| Compound | Symmetry | System | Method | Remark | Result |
|---|---|---|---|---|---|
| Y<sub>2</sub>TiNbGe<sub>2</sub> | P-4m2, no. 115 | fixed Sc<sub>2</sub>TiNbGe<sub>2</sub> cell | r2SCAN | - | spin polarisation of the electronic states near the Fermi level 28.98 %; largest on-site spin moment 0.172 Bohr magnetons; direction-averaged Drude plasma frequency 2.936 eV; basal-plane Drude plasma energy ħω_p 3.308 eV; Drude plasma frequency for light polarized along c 1.992 eV; product of resistivity and electron mean free path, averaged over directions 19.95 10⁻¹⁶ Ω m² |
| VFeSb | P6<sub>3</sub>/mmc, no. 194 | uniaxially strained by +3% along [1-100], zero transverse strain | optB86b-vdW | doubtful | spin polarisation of the electronic states near the Fermi level 10.48 %; largest on-site spin moment 0.309 Bohr magnetons |
| Au<sub>2</sub>CrO<sub>2</sub> | P-3m1, no. 164 | - | PBEsol | - | spin polarisation of the electronic states near the Fermi level 85.70 %; largest on-site spin moment 2.277 Bohr magnetons |
| L12-ordered Pt<sub>3</sub>Ni | - | - | PBEsol | doubtful | spin polarisation of the electronic states near the Fermi level -44.15 % |
| DyWO<sub>4</sub> | Cmmm, no. 65 | - | PBEsol | - | spin polarisation of the electronic states near the Fermi level -99.55 %; largest on-site spin moment 4.720 Bohr magnetons |
| HfNb2MoO6 | R3 | - | PBEsol | - | spin polarisation of the electronic states near the Fermi level -25.63 % |
| NaErO2 | I41/amd | - | PBEsol | - | spin polarisation of the electronic states near the Fermi level -100 %; largest on-site spin moment 2.847 Bohr magnetons |
| BaIr | R-3m, no. 166 | - | PBEsol | doubtful | spin polarisation of the electronic states near the Fermi level 3.75 % |